Calculated properties

The etch step (*Ge)(*GeH)2Ge(OH) + HF(g) → (*GeH)2GeF(OH) + *GeH (HF breaking the Ge-Ge back bond) on Ge(110) with a monolayer of H (one on each outermost Ge atom) (1.36 nm² surface cell) was studied in r2SCAN+rVV10, where its newly formed Ge–F bond distance in the product state equals 1.77 Å and its newly formed Ge–H bond distance in the product state equals 1.54 Å.